CH<sub>3</sub>CH<sub>2</sub>CH<sub>2</sub>C on the Ni/Si-terminated (111) surface of NiSi | optB88-vdW//rev-vdW-DF2 (remark: the same calculation in rev-vdW-DF2 missed its lab check) | formation energy (against CH4(g) and H2(g)): 2.64 eV
NH<sub>2</sub> on the Al/Ni-terminated (110) surface of NiAl | RPBE//rev-vdW-DF2 (remark: the same calculation in rev-vdW-DF2 missed its lab check) | formation energy (against NH3(g) and H2(g)): 0.02 eV
cyclo[C(C)CCC(C)CHCH] adsorbed on Ru(10-15) | RPBE//rev-vdW-DF2 (remark: the same calculation in rev-vdW-DF2 missed its lab check) | formation energy (against CH4(g) and H2(g)): 11.87 eV
CH<sub>3</sub>O on the Co/Si-terminated (110) surface of CoSi<sub>2</sub> | optB88-vdW//rev-vdW-DF2 (remark: the same calculation in rev-vdW-DF2 missed its lab check) | formation energy (against CH4(g), H2O(g) and H2(g)): -0.27 eV
interstitial O in amorphous In-Ga oxide (In:Ga = 1:1), at a site where it rests at charge 0 as a peroxide ion, with O bonded to Ga at 1.93 Å, Ga at 1.94 Å, and O bonded to Ga at 1.98 Å, In at 2.15 Å, Fermi level at the conduction band minimum, against ½O2 | DD-PBE0 (remark: a learned potential made the glass; not checked against measurements, and a related check on crystals missed; one site in one model) | formation energy (charge 0): 1.24 eV
hydrogen interstitial defect in amorphous In-Ga-Zn oxide of metal composition In:Ga:Zn = 4:1:1, site average, E<sub>F</sub> at the conduction-band edge, referenced to ½H<sub>2</sub> | HISS (remark: a learned potential made the glass; not checked against measurements; some of its traps are shallow in r2SCAN, and may ionise in a larger cell) | formation energy (charge -1): 0.53 eV
SiCl<sub>2</sub>F on the Si-terminated PtSi(011) surface (axes b < a < c) | rev-vdW-DF2 (remark: this method missed its lab check) | formation energy (against HF(g), SiH4(g), HCl(g) and H2(g)): -3.85 eV
O* on Al/Rh-terminated RhAl(110) | r²SCAN+rVV10//rev-vdW-DF2 (remark: the same calculation in rev-vdW-DF2 missed its lab check) | formation energy (against H2O(g) and H2(g)): -0.59 eV
nitrogen substituting for oxygen in amorphous indium gallium oxide with In:Ga = 2:1, O site originally coordinated by Ga (1.85 Å) and two In (2.07, 2.11 Å), E<sub>F</sub> at the CBM, referenced to ½N<sub>2</sub> and ½O<sub>2</sub> | DFT (r2SCAN) (remark: a learned potential made the glass; not checked against measurements, and a related check on crystals missed; a single hole may be bound too weakly; one site in one model; may include the glass's own relaxation) | formation energy (charge 0): 4.72 eV
CH<sub>2</sub>CC* on the N-terminated ε-TaN(10-11) surface | r²SCAN+rVV10//rev-vdW-DF2 (remark: the same calculation in rev-vdW-DF2 missed its lab check) | formation energy (against CH4(g) and H2(g)): 2.75 eV
SiICH<sub>3</sub>/t-WSi<sub>2</sub>(112) (Si-terminated) | rev-vdW-DF2 (remark: this method missed its lab check) | formation energy (against CH4(g), SiH4(g), HI(g) and H2(g)): -1.52 eV
CH<sub>3</sub>CC_ads on rhodium (111) | rev-vdW-DF2 (remark: this method missed its lab check) | formation energy (against CH4(g) and H2(g)): 2.81 eV
interstitial O in amorphous In-Zn-O with an In/Zn atomic ratio of 1/3, at a site where it rests at charge 0 as a peroxide ion, with O bonded to Zn at 2.08 Å, In at 2.27 Å, and O bonded to Zn at 2.02 Å, Zn at 2.02 Å, Zn at 2.05 Å, Fermi level at the conduction band minimum, against ½O2 | hybrid DFT (HSE06) (remark: a learned potential made the glass; not checked against measurements, and a related check on crystals missed; one site in one model; includes a lasting rearrangement of the glass) | formation energy (charge -2): -0.22 eV
CH<sub>3</sub>O on the Si/Ti-terminated (0001) surface of Ti<sub>5</sub>Si<sub>3</sub> | optB88-vdW//rev-vdW-DF2 (remark: the same calculation in rev-vdW-DF2 missed its lab check; the program warned about an electronic state) | formation energy (against CH4(g), H2O(g) and H2(g)): -1.56 eV
fluorine substituting for oxygen in amorphous gallium zinc oxide with Ga:Zn = 5:1, O site, originally CN = 3 with r(O–Ga) = 1.82, 1.84, 1.95 Å, E<sub>C</sub> − E<sub>F</sub> = 0, w.r.t. ½F<sub>2</sub> and ½O<sub>2</sub> | HISS (remark: a learned potential made the glass; not checked against measurements; one site in one model; may include the glass's own relaxation; the ion has left its site, so it's more like an interstitial near a neutral vacancy) | formation energy (charge -1): 0.04 eV
MoHI<sub>3</sub>_ads on molybdenum (110) | r²SCAN+rVV10//rev-vdW-DF2 (remark: the same calculation in rev-vdW-DF2 missed its lab check; some starts fell apart, so it may be short-lived) | formation energy (against Mo(s), HI(g) and H2(g)): -7.54 eV
interstitial C near the interface of SiO2 on 4H-SiC(11-20), 0.9 Å into the 4H-SiC from interface 1, bonded to 1 C + 2 Si at charge +2, bonded to 1 C + 3 Si at charge -2, Fermi level at the VBM of 4H-SiC, against graphite | DFT (r2SCAN) (remark: one site in one model; the defect moves or rebonds away from this site; not checked against measurements) | formation energy (charge +2): 2.82 eV | formation energy (charge +1): 2.55 eV
interstitial F in amorphous In-Ga-Zn oxide (In:Ga:Zn = 4:2:3), at a site where it rests at charge -1 as a fluoride ion, with F bonded to Zn at 2.08 Å, Zn at 2.19 Å, Zn at 2.29 Å, Fermi level at the conduction band minimum, against ½F2 | DFT (r2SCAN) (remark: a learned potential made the glass; not checked against measurements; one site in one model) | formation energy (charge -1): -3.01 eV
TiCp2 adsorbed on N/Ti-terminated TiN(100) | r²SCAN+rVV10//rev-vdW-DF2 (remark: the same calculation in rev-vdW-DF2 missed its lab check) | formation energy (against Ti(s), CH4(g) and H2(g)): 10.75 eV
V_O near the a-ZrO<sub>2</sub>/a-Al<sub>2</sub>O<sub>3</sub> interface, distance to interface 1 = 0.9 Å, in a-Al<sub>2</sub>O<sub>3</sub>, neighbors 2 × Al, 1 × Zr, E<sub>F</sub> − E<sub>VBM</sub>(a-ZrO<sub>2</sub>) = 0, μ from the O<sub>2</sub> molecule | DFT (r2SCAN) (remark: one site in one model; includes a wider rearrangement of the stack; not converged with the cell's size; not checked against measurements) | formation energy (charge +1): 3.46 eV | formation energy (charge 0): 6.48 eV
W(CH<sub>3</sub>)<sub>5</sub>_ads on tungsten (110) | rev-vdW-DF2 (remark: this method missed its lab check; some starts fell apart, so it may be short-lived) | formation energy (against W(s), CH4(g) and H2(g)): 2.39 eV
CF<sub>2</sub>C(O)CHC(CF)O_ads on copper (111) | RPBE//rev-vdW-DF2 (remark: the same calculation in rev-vdW-DF2 missed its lab check) | formation energy (against H2O(g), CH4(g), HF(g) and H2(g)): 13.32 eV
atomic Ir adsorbed on Ir(111) precovered with 7.8 O per nm², 1.03 nm² cell | RPBE//rev-vdW-DF2 (remark: the same calculation in rev-vdW-DF2 missed its lab check on clean surfaces) | formation energy (against Ir(s)): 0.95 eV | change in adsorption energy from the clean surface (positive if weaker): -0.76 eV
CCCC adspecies on the Si termination of NiSi<sub>2</sub>(111) | optB88-vdW//rev-vdW-DF2 (remark: the same calculation in rev-vdW-DF2 missed its lab check; the surface itself rearranges) | formation energy (against CH4(g) and H2(g)): 8.60 eV